Relaxed structures from a DFT study of the reaction H2(g) → H* + H* (dissociative adsorption) at the two atoms of one dimer (bare As and bare As) on clean InAs(001)-β2(2×4)

They can include metastable forms and reference structures, such as a clean host or a free molecule. Learned potentials proposed many of the starting structures, and made any amorphous part.

A slab (As56H26In44), relaxed in r2SCAN+rVV10 with the first 56 atoms held:
126
Lattice="17.2042 0 0 0 17.2042 0 0 0 27.5" pbc="T T F"
H 0.987 0 6
H 3.314 0 6
H 7.615 0 6
H 9.589 0 6
H 11.916 0 6
H 16.217 0 6
H 3.314 4.301 6
H 5.288 4.301 6
H 7.615 4.301 6
H 11.916 4.301 6
H 13.89 4.301 6
H 16.217 4.301 6
H 0.987 8.602 6
H 3.314 8.602 6
H 7.615 8.602 6
H 9.589 8.602 6
H 11.916 8.602 6
H 16.217 8.602 6
H 3.314 12.903 6
H 5.288 12.903 6
H 7.615 12.903 6
H 11.916 12.903 6
H 13.89 12.903 6
H 16.217 12.903 6
As 2.15 0 6.994
As 6.452 0 6.994
As 10.753 0 6.994
As 15.054 0 6.994
As 2.15 4.301 6.994
As 6.452 4.301 6.994
As 10.753 4.301 6.994
As 15.054 4.301 6.994
As 2.15 8.602 6.994
As 6.452 8.602 6.994
As 10.753 8.602 6.994
As 15.054 8.602 6.994
As 2.15 12.903 6.994
As 6.452 12.903 6.994
As 10.753 12.903 6.994
As 15.054 12.903 6.994
In 2.15 2.15 8.514
In 6.452 2.15 8.514
In 10.753 2.15 8.514
In 15.054 2.15 8.514
In 2.15 6.452 8.514
In 6.452 6.452 8.514
In 10.753 6.452 8.514
In 15.054 6.452 8.514
In 2.15 10.753 8.514
In 6.452 10.753 8.514
In 10.753 10.753 8.514
In 15.054 10.753 8.514
In 2.15 15.054 8.514
In 6.452 15.054 8.514
In 10.753 15.054 8.514
In 15.054 15.054 8.514
As 12.896 2.108 9.971
As 4.325 2.179 10.026
As 0.049 2.254 9.964
As 8.621 2.254 10.02
As 8.621 6.347 10.023
As 4.326 6.422 10.029
As 12.896 10.71 9.971
As 4.325 10.78 10.026
As 0.049 10.856 9.964
As 8.62 10.857 10.019
As 8.621 14.949 10.024
As 4.326 15.024 10.029
As 12.97 6.443 10.138
As 17.192 6.412 10.128
As 12.97 15.046 10.138
As 17.192 15.016 10.128
In 8.698 0 11.359
In 8.696 8.603 11.358
In 4.382 0 11.461
In 16.979 0.124 11.471
In 4.383 8.602 11.462
In 16.982 8.725 11.468
In 13.326 0.074 11.56
In 13.162 4.179 11.6
In 4.434 4.299 11.634
In 13.323 8.676 11.562
In 13.161 12.781 11.599
In 4.435 12.901 11.634
In 17.137 4.228 11.7
In 8.673 4.299 11.706
In 17.138 12.831 11.698
In 8.675 12.9 11.706
As 2.094 0.008 12.839
As 6.567 -0.001 12.848
As 10.944 0 12.803
As 2.095 8.61 12.839
As 6.567 8.602 12.85
As 10.941 8.6 12.799
As 2.253 4.298 13.206
As 10.88 4.291 13.22
As 15.12 12.015 13.25
As 2.253 12.9 13.205
As 10.881 12.893 13.218
As 15.176 0.913 13.259
As 15.12 3.415 13.252
As 6.534 4.298 13.326
As 15.179 9.514 13.256
As 6.535 12.898 13.326
In 2.896 1.987 14.334
In 10.194 1.981 14.327
In 2.896 6.616 14.318
In 10.194 6.611 14.313
In 2.895 10.59 14.334
In 10.208 10.581 14.331
In 2.895 15.218 14.316
In 10.195 15.212 14.311
In 6.552 15.293 14.649
In 6.553 1.903 14.656
In 6.553 6.692 14.652
In 6.554 10.504 14.66
H 12.977 10.361 15.56
H 12.515 10.377 16.148
As 4.463 1.235 16.248
As 4.458 7.358 16.239
As 8.646 7.355 16.249
As 4.46 9.842 16.249
As 4.459 15.957 16.238
As 8.645 15.952 16.247
As 8.643 1.231 16.255
As 8.644 9.838 16.255

A slab (As56H26In44), relaxed in r2SCAN+rVV10 with the first 56 atoms held:
126
Lattice="17.2042 0 0 0 17.2042 0 0 0 27.5" pbc="T T F"
H 0.987 0 6
H 3.314 0 6
H 7.615 0 6
H 9.589 0 6
H 11.916 0 6
H 16.217 0 6
H 3.314 4.301 6
H 5.288 4.301 6
H 7.615 4.301 6
H 11.916 4.301 6
H 13.89 4.301 6
H 16.217 4.301 6
H 0.987 8.602 6
H 3.314 8.602 6
H 7.615 8.602 6
H 9.589 8.602 6
H 11.916 8.602 6
H 16.217 8.602 6
H 3.314 12.903 6
H 5.288 12.903 6
H 7.615 12.903 6
H 11.916 12.903 6
H 13.89 12.903 6
H 16.217 12.903 6
As 2.15 0 6.994
As 6.452 0 6.994
As 10.753 0 6.994
As 15.054 0 6.994
As 2.15 4.301 6.994
As 6.452 4.301 6.994
As 10.753 4.301 6.994
As 15.054 4.301 6.994
As 2.15 8.602 6.994
As 6.452 8.602 6.994
As 10.753 8.602 6.994
As 15.054 8.602 6.994
As 2.15 12.903 6.994
As 6.452 12.903 6.994
As 10.753 12.903 6.994
As 15.054 12.903 6.994
In 2.15 2.15 8.514
In 6.452 2.15 8.514
In 10.753 2.15 8.514
In 15.054 2.15 8.514
In 2.15 6.452 8.514
In 6.452 6.452 8.514
In 10.753 6.452 8.514
In 15.054 6.452 8.514
In 2.15 10.753 8.514
In 6.452 10.753 8.514
In 10.753 10.753 8.514
In 15.054 10.753 8.514
In 2.15 15.054 8.514
In 6.452 15.054 8.514
In 10.753 15.054 8.514
In 15.054 15.054 8.514
As 12.895 2.109 9.971
As 4.325 2.179 10.026
As 0.049 2.254 9.964
As 8.621 2.254 10.02
As 8.621 6.348 10.023
As 4.326 6.422 10.029
As 12.895 10.711 9.97
As 4.325 10.781 10.026
As 0.049 10.856 9.963
As 8.621 10.856 10.02
As 8.621 14.949 10.023
As 4.326 15.024 10.029
As 12.97 6.444 10.138
As 17.192 6.414 10.128
As 12.97 15.046 10.138
As 17.192 15.017 10.128
In 8.698 0 11.36
In 8.697 8.602 11.361
In 4.382 0.001 11.461
In 16.979 0.124 11.471
In 4.383 8.603 11.463
In 16.98 8.726 11.47
In 13.326 0.074 11.56
In 13.162 4.179 11.6
In 4.433 4.3 11.634
In 13.325 8.676 11.56
In 13.162 12.781 11.6
In 4.434 12.901 11.633
In 17.137 4.229 11.699
In 8.674 4.299 11.706
In 17.136 12.831 11.698
In 8.674 12.9 11.705
As 2.094 0.009 12.839
As 6.566 0 12.849
As 10.944 -0.001 12.804
As 2.094 8.609 12.838
As 10.945 8.6 12.803
As 6.567 8.601 12.852
As 2.252 4.3 13.206
As 10.88 4.291 13.22
As 2.252 12.901 13.205
As 10.881 12.891 13.219
As 15.176 0.913 13.259
As 15.12 3.415 13.252
As 6.534 4.299 13.327
As 15.176 9.515 13.258
As 15.12 12.016 13.252
As 6.534 12.9 13.326
In 2.895 1.988 14.334
In 10.195 1.981 14.326
In 2.897 6.618 14.318
In 10.191 6.61 14.313
In 2.896 10.589 14.331
In 10.194 10.581 14.325
In 2.894 15.219 14.317
In 10.193 15.211 14.311
In 6.553 1.904 14.656
In 6.55 6.692 14.656
In 6.553 10.507 14.659
In 6.551 15.294 14.65
As 4.462 1.238 16.248
As 4.455 7.359 16.242
As 4.459 9.843 16.247
As 4.457 15.959 16.238
As 8.645 15.953 16.248
As 8.643 1.232 16.255
As 8.646 7.352 16.251
As 8.645 9.835 16.256
H 6.499 8.894 18.86
H 6.564 8.178 19.046

A slab (As56H26In44), relaxed in r2SCAN+rVV10 with the first 56 atoms held:
126
Lattice="17.2042 0 0 0 17.2042 0 0 0 27.5" pbc="T T F"
H 0.987 0 6
H 3.314 0 6
H 7.615 0 6
H 9.589 0 6
H 11.916 0 6
H 16.217 0 6
H 3.314 4.301 6
H 5.288 4.301 6
H 7.615 4.301 6
H 11.916 4.301 6
H 13.89 4.301 6
H 16.217 4.301 6
H 0.987 8.602 6
H 3.314 8.602 6
H 7.615 8.602 6
H 9.589 8.602 6
H 11.916 8.602 6
H 16.217 8.602 6
H 3.314 12.903 6
H 5.288 12.903 6
H 7.615 12.903 6
H 11.916 12.903 6
H 13.89 12.903 6
H 16.217 12.903 6
As 2.15 0 6.994
As 6.452 0 6.994
As 10.753 0 6.994
As 15.054 0 6.994
As 2.15 4.301 6.994
As 6.452 4.301 6.994
As 10.753 4.301 6.994
As 15.054 4.301 6.994
As 2.15 8.602 6.994
As 6.452 8.602 6.994
As 10.753 8.602 6.994
As 15.054 8.602 6.994
As 2.15 12.903 6.994
As 6.452 12.903 6.994
As 10.753 12.903 6.994
As 15.054 12.903 6.994
In 2.15 2.15 8.514
In 6.452 2.15 8.514
In 10.753 2.15 8.514
In 15.054 2.15 8.514
In 2.15 6.452 8.514
In 6.452 6.452 8.514
In 10.753 6.452 8.514
In 15.054 6.452 8.514
In 2.15 10.753 8.514
In 6.452 10.753 8.514
In 10.753 10.753 8.514
In 15.054 10.753 8.514
In 2.15 15.054 8.514
In 6.452 15.054 8.514
In 10.753 15.054 8.514
In 15.054 15.054 8.514
As 12.895 2.109 9.97
As 4.325 2.178 10.026
As 0.048 2.256 9.966
As 8.62 2.252 10.019
As 8.621 6.346 10.023
As 4.326 6.422 10.029
As 12.895 10.713 9.97
As 4.325 10.78 10.026
As 0.049 10.854 9.964
As 8.621 10.855 10.02
As 8.621 14.948 10.023
As 4.326 15.023 10.029
As 12.97 6.445 10.138
As 17.192 6.415 10.129
As 12.969 15.048 10.137
As 17.193 15.017 10.127
In 8.697 -0.001 11.36
In 8.701 8.601 11.358
In 4.381 -0.001 11.462
In 16.979 0.124 11.471
In 4.384 8.602 11.463
In 16.98 8.726 11.474
In 13.325 0.076 11.56
In 13.159 4.18 11.601
In 4.431 4.298 11.633
In 13.329 8.679 11.557
In 13.163 12.784 11.598
In 4.435 12.9 11.634
In 17.133 4.231 11.702
In 8.671 4.295 11.704
In 17.139 12.832 11.696
In 8.675 12.899 11.705
As 2.094 0.008 12.839
As 2.096 8.609 12.842
As 6.57 8.598 12.848
As 10.949 8.6 12.799
As 6.566 17.201 12.849
As 10.943 17.2 12.803
As 2.251 4.297 13.207
As 10.877 4.282 13.213
As 2.253 12.899 13.205
As 10.882 12.891 13.219
As 15.176 0.907 13.262
As 15.116 3.406 13.252
As 6.531 4.295 13.324
As 15.175 9.524 13.259
As 15.121 12.024 13.251
As 6.536 12.897 13.327
In 2.896 1.987 14.335
In 10.192 1.976 14.325
In 2.898 6.615 14.318
In 10.205 6.604 14.305
In 2.899 10.59 14.335
In 10.199 10.58 14.324
In 2.895 15.218 14.317
In 10.192 15.209 14.312
H 13.829 6.85 14.411
H 13.81 6.111 14.52
In 6.552 1.902 14.656
In 6.556 6.688 14.65
In 6.558 10.502 14.657
In 6.55 15.292 14.652
As 4.463 1.239 16.25
As 8.654 7.346 16.242
As 4.463 7.353 16.239
As 4.467 9.837 16.247
As 4.457 15.96 16.239
As 8.644 15.952 16.249
As 8.642 1.23 16.256
As 8.648 9.828 16.251
